Simulation summary

MgF2(110) facet, top Mg atom (originally bonded to 5 F) carrying 1 Cl (the surface has 1 F fewer), 1.58 nm² cell; r2SCAN+rVV10 (remark: a state may be metastable); Bader charge of the Mg atom: 1.78 e; outward displacement of the Mg atom: 0.03 Å; length of the Mg atom's shortest bond to the surface: 1.91 Å; number of the Mg atom's remaining bonds to the surface: 4
gas-phase dissociative ionization e⁻ + AlCl(OSiMe3) → Al(OSiMe3)⁺ + Cl + 2 e⁻; ωB97M-V//ωB97X-D3(BJ) (remark: not checked against measurements); thermochemical threshold energy at 0 K: 11.48 eV
the gas-phase dissociative ionization e⁻ + Sn(OH)4 → Sn(OH)3⁺ + OH + 2 e⁻; r2SCAN-D4//ωB97X-D3(BJ) (remark: not checked against measurements); thermochemical threshold energy at 0 K: 11.71 eV
SiMe3Cl adsorbed on bare β-Mo2N(001), coverage 0.69 per nm², intact; rev-vdW-DF2 (remark: the same calculation in r2SCAN+rVV10 missed its lab check; the surface is metastable, as it has a lower form; at best metastable, as a reacted form is lower in r2SCAN+rVV10); adsorption energy (negative if bound): -0.77 eV
Ge-Ge scission by H2O(l) (Ge model cluster: GeH(GeH3)(OH)-GeH3), 3 further explicit waters, in pure water, an alternative to the lowest path found, direct path with no adduct; ωB97M-V/SMD//B3LYP-D4 (remark: this method missed its lab check; the vibrations don't confirm a saddle; ωB97M-V's barriers for Ge and SiGe are far above those from measured etch rates); Gibbs energy barrier at 25 °C (largest rise from the reactants or any minimum reached first): 142.9 kJ/mol
CH3I on the Si-terminated C49-TiSi2(021) surface (a < c < b); r2SCAN+rVV10//rev-vdW-DF2 (remark: the same calculation in rev-vdW-DF2 missed its lab check); adsorption energy (negative if bound): -0.54 eV; formation energy (against CH4(g), HI(g) and H2(g)): 0.19 eV
antipolar orthorhombic (Pbca) ZrO2 with Sr on 6.25% of the cation sites and compensating vacancies on 3.12% of the O sites, with the dopants filling adjacent cation planes in turn, normal to the polar phase's b axis, stress-free, Zr30Sr2O62 cell; HSE06 on r2SCAN+rVV10 geometries (remark: not checked against measurements); energy relative to the polar Pca21 phase: -12.4 meV per formula unit
XeF2 adsorbed on amorphous SiO2 with 4.1 OH per nm², coverage 0.69 per nm², reacted: split into XeF (on O) and F (on Si), 1 Xe-F bond opened; rev-vdW-DF2//r2SCAN+rVV10 (remark: the same calculation in r2SCAN+rVV10 missed its lab check; one small patch, and a learned potential made the glass; the surface is metastable, as it has a lower form; other products may be lower); reactive adsorption energy from the gas (negative if exothermic): -1.00 eV
Ge–Si bond cleavage in Ge(GeH3)2(OH)-SiH3 (a cluster model of SiGe) by F⁻ in aqueous solution, 3 further explicit waters, etchant at 1 mol/L, direct path with no adduct; r2SCAN-D4/SMD//B3LYP-D4 (remark: this method missed its lab check; ωB97M-V's barriers for Ge and SiGe are far above those from measured etch rates); Gibbs energy barrier at 25 °C (largest rise from the reactants or any minimum reached first): 136.0 kJ/mol; log10 of the Eyring rate per bond in s⁻¹ (25 °C, 1 mol/L of etchant): -11.0
α-Ga2O3, substitutional B on the Ga site; DD-RSH-CAM (remark: the host's gap may be too wide); transition level above valence band (+1/0): 2.01 eV; transition level below conduction band (+1/0): 3.89 eV
bare Ir(111), Cl atom (bonded to Mo) of intact adsorbed MoOCl4, coverage 0.98 per nm²; RPBE ΔSCF on r2SCAN+rVV10 geometries (remark: not checked against measurements; partly dissociated, with a bond stretched by over 18%; at best metastable, as a reacted form is lower; a charge-transfer final state, so the main line may lie higher); core-level Cl 2p3/2 binding-energy shift (relative to Cl bonded to Mo in gaseous MoOCl4, after adding the adsorbate-free surface's work function): -2.61 eV
baddeleyite-type HfO2, substitutional N on the O site complexed with substitutional Al on the Hf site, charge +1, spin 1/2, on the O site with 3 Hf at a mean 2.08 Å, about C1 symmetry, nucleus: O with 3 Hf at 2.05 to 2.13 Å, 2.64 Å from the atom with the most spin; r2SCAN on HSE06 geometries (remark: this charge is never the stable one; the sign means little, as η is near 1); quadrupole coupling eQVzz/h of ¹⁷O: -0.74 MHz